First-principles data

compound & space group & functional & remark & result \\
\hline
ordered Ba$_{0.5}$Ca$_{0.5}$F$_{2}$ & Cmcm, #63 & PET-MAD-S 1.6 (machine-learned potential) & - & G$_{VRH}$ 21.25 GPa; modulus of elasticity (Hill average) 55.29 GPa; isotropic Poisson ratio (VRH) 0.301; polycrystalline longitudinal elastic wave velocity v$_{l}$ 4.451 km/s; S-wave velocity of the polycrystalline material 2.374 km/s; Debye temperature (elastic) 298.0 K \\
LaAu4 & I4/mmm & PET-OMat-S (machine-learned potential) & - & G$_{VRH}$ 13.23 GPa; modulus of elasticity (Hill average) 37.93 GPa; elastic constant C$_{11}$ 128.1 GPa; elastic constant C$_{12}$ 89.30 GPa; elastic constant C$_{13}$ 74.41 GPa; elastic constant C$_{33}$ 127.1 GPa \\
Mg$_{3}$Zn$_{3}$Se$_{4}$Te$_{2}$ & P3m1, #156 & DFT-PBEsol & - & G$_{VRH}$ 18.57 GPa; modulus of elasticity (Hill average) 49.60 GPa; elastic constant C$_{11}$ 81.97 GPa; elastic constant C$_{12}$ 37.32 GPa; elastic constant C$_{13}$ 31.87 GPa \\
Ag$_{2}$CdGeS$_{2}$Se$_{2}$ & C2, #5 & PET-MAD-S 1.6 (machine-learned potential) & - & G$_{VRH}$ 13.94 GPa; modulus of elasticity (Hill average) 38.29 GPa; highest Γ-point phonon frequency of the simulation cell 347.5 1/cm; isotropic Poisson ratio (VRH) 0.373; polycrystalline longitudinal elastic wave velocity v$_{l}$ 3.616 km/s; S-wave velocity of the polycrystalline material 1.627 km/s \\
Mn$_{3}$Sn$_{2}$Al & Cmmm, #65 & PET-OMat-S (machine-learned potential) & not the ground state & G$_{VRH}$ 33.59 GPa; modulus of elasticity (Hill average) 83.36 GPa; isotropic Poisson ratio (VRH) 0.241; polycrystalline longitudinal elastic wave velocity v$_{l}$ 3.687 km/s; S-wave velocity of the polycrystalline material 2.154 km/s; Debye temperature (elastic) 279.9 K \\
PdNiCuGa & I$\bar{4}$m2, #119 & MACE-MPA-0 (machine-learned potential) & - & G$_{VRH}$ 48.96 GPa; modulus of elasticity (Hill average) 132.9 GPa; elastic constant C$_{11}$ 197.3 GPa; elastic constant C$_{12}$ 119.4 GPa; elastic constant C$_{13}$ 145.5 GPa; elastic constant C$_{33}$ 188.5 GPa \\
Sn$_{5}$PbSi$_{4}$Ge$_{2}$ & P1, #1 & MACE-MPA-0 (machine-learned potential) & - & G$_{VRH}$ 19.66 GPa; modulus of elasticity (Hill average) 52.40 GPa; highest Γ-point phonon frequency of the simulation cell 295.8 1/cm; enthalpy of mixing ΔH$_{mix}$ from the Imm2 end members Sn$_{3}$Si$_{2}$Ge and Pb$_{3}$Si$_{2}$Ge 7.565 meV atom⁻¹; isotropic Poisson ratio (VRH) 0.333; polycrystalline longitudinal elastic wave velocity v$_{l}$ 3.880 km/s \\
ordered InSb$_{0.75}$P$_{0.25}$ & P$\bar{4}$3m, #215 & PET-OMAD-S (machine-learned potential) & - & G$_{VRH}$ 19.70 GPa; modulus of elasticity (Hill average) 51.88 GPa; highest Γ-point phonon frequency of the simulation cell 277.4 1/cm; enthalpy of mixing ΔH$_{mix}$ from the F$\bar{4}$3m end members InP and InSb 28.14 meV atom⁻¹; isotropic Poisson ratio (VRH) 0.317; Vickers hardness H$_{V}$ from an empirical formula 2.974 GPa \\